First-principles data

| Crystal | Space group | Case | Functional | Remark | Result |
|---|---|---|---|---|---|
| RuTi | Pm3̄m | yttrium at the ruthenium position (Y_Ru), element-rich limits at μ_i = μ_i(pure element) or where a vacancy formation energy reaches zero, other compounds neglected | PBEsol on r2SCAN geometries | not checked against measurements; may not be converged with the cell's size | Y impurity formation energy in the Ru-rich limit, referenced to bulk Y 4.20 eV; Y impurity formation energy in the Ti-rich limit, referenced to bulk Y 2.69 eV |
| niobium diboride (NbB₂) | P6/mmm | bound F–vacancy pair, with the vacancy on the Nb site,, 1 B around F, host B atoms off their lattice positions, vacancy creation counted, references F₂ gas and pure Nb | PBEsol on rescaled r2SCAN geometries | not checked against measurements; the real crystal is probably full of vacancies, unlike this ideal one | solution energy without ZPE correction 1.79 eV; dissolution energy with r2SCAN zero-point correction 1.85 eV |